Computed values

alpha-P3N5 (C2/c), Sn substituting for P (site 1 of 2), 1 in 12 by rev-vdW-DF2 (remark: doubtful: the moment doesn't fit the electron count, so bands are partly filled on this k-mesh) -> net magnetic moment of the simulation cell (spin only) 0.874 Bohr magnetons, max. atomic spin moment m_s 0.156 Bohr magnetons
Cr₃Ru (P4/mmm, tetragonal) by TM (remark: doubtful) -> density of states N(E) averaged over approximately E_F ± 0.2 eV 0.831 states/eV per atom, average band velocity magnitude at E_F 2.909 10⁵ m/s, spin polarization P close to the Fermi level 51.51 %, max. atomic spin moment m_s 1.690 Bohr magnetons